Computed values

C8H28F6N2O4V2 [P-1] (at p = 1 GPa) was studied in r2SCAN+D3(BJ) (remark: without LO-TO splitting), where its highest zone-center phonon equals 3344 cm-1.

C28H20N2O4 [C2/c] was studied in rVV10 (remark: without LO-TO splitting), where its highest zone-center phonon equals 3185 cm-1.

Au1 In1 Ni2 Sn4 [P-3m1] was studied in MACE-MPA-0 (machine-learned potential) (remark: without LO-TO splitting), where its highest zone-center phonon equals 202 cm-1.

Bi1 Ni4 Sb1 Sn2 [I4/mmm] was studied in PET-OMat-S (machine-learned potential) (remark: without LO-TO splitting), where its highest zone-center phonon equals 203 cm-1.

Ba2 Ca1 F6 [I4/mmm] was studied in PET-MAD-S 1.6 (machine-learned potential) (remark: without LO-TO splitting), where its highest zone-center phonon equals 489 cm-1.

Ga1 K1 S4 Si1 [I-4] was studied in SevenNet-l3i5 (machine-learned potential) (remark: without LO-TO splitting), where its highest zone-center phonon equals 462 cm-1.

LaY2RhPd2Si3 [Amm2] was studied in MACE-MPA-0 (machine-learned potential) (remark: without LO-TO splitting), where its highest zone-center phonon equals 268 cm-1.

Within rVV10, C4F6 [R-3m] (+3% biaxial strain in the (0001) plane) (remark: without LO-TO splitting) is found to have a highest zone-center phonon of 2316 cm-1.

C1 Cd1 Ni2 Ru1 [P4/mmm] was studied in HSE06 hybrid DFT (remark: without LO-TO splitting), where its highest zone-center phonon equals 507 cm-1.

Within GAM, CdGa7 [Fm-3m] (remark: without LO-TO splitting) is found to have a highest zone-center phonon of 194 cm-1.

Within MACE-MPA-0 (machine-learned potential), Co2 Ge3 Ni5 Si1 [P3m1] (remark: without LO-TO splitting) is found to have a highest zone-center phonon of 350 cm-1.

Within rVV10, Cd1 Se1 Sn1 Te1 [P3m1] (remark: without LO-TO splitting) is found to have a highest zone-center phonon of 174 cm-1.

Fe7 Ni1 [Pmmm] was studied in EAM (force field) (remark: without LO-TO splitting), where its highest zone-center phonon equals 373 cm-1.

Al1 Ga1 P2 [P3m1] was studied in DFT (PBEsol) (remark: without LO-TO splitting), where its highest zone-center phonon equals 444 cm-1.

Within SOGGA, Be3 Hg1 S3 Te1 [R3m] (remark: without LO-TO splitting) is found to have a highest zone-center phonon of 631 cm-1.

Bi1 O8 Sb1 Tl2 [Immm] was studied in DFT (PBEsol) (remark: without LO-TO splitting), where its highest zone-center phonon equals 659 cm-1.

Within DFT (PBEsol), Fe1 Mo1 [Pm-3m] (remark: without LO-TO splitting) is found to have a highest zone-center phonon of 153 cm-1.

Within r2SCAN meta-GGA, Al1 Fe2 Ti1 [P4/mmm] ((100)-plane biaxial strain: -0.75%) (remark: without LO-TO splitting) is found to have a highest zone-center phonon of 333 cm-1.

Within DFT (PBEsol), Ge5 N8 Sn1 [F-43m] (remark: without LO-TO splitting) is found to have a highest zone-center phonon of 880 cm-1.

RhPt3 [Pm-3m] (+2.4% biaxial strain in the (001) plane, other dimensions held) was studied in PET-OMat-S (machine-learned potential) (remark: without LO-TO splitting), where its highest zone-center phonon equals 173 cm-1.

Al5 Cu4 Ru1 [P4/mmm] was studied in PET-OMat-S (machine-learned potential) (remark: without LO-TO splitting), where its highest zone-center phonon equals 401 cm-1.

MgPb2SeTe2 [Immm] was studied in r2SCAN meta-GGA (remark: without LO-TO splitting), where its highest zone-center phonon equals 206 cm-1.

Within PET-OMat-S (machine-learned potential), Ag1 As2 In3 Te2 [P-4m2] (remark: without LO-TO splitting) is found to have a highest zone-center phonon of 198 cm-1.

Cd4 Sn1 Te5 [R3m] was studied in SevenNet-l3i5+D3(BJ) (machine-learned potential) (remark: without LO-TO splitting), where its highest zone-center phonon equals 158 cm-1.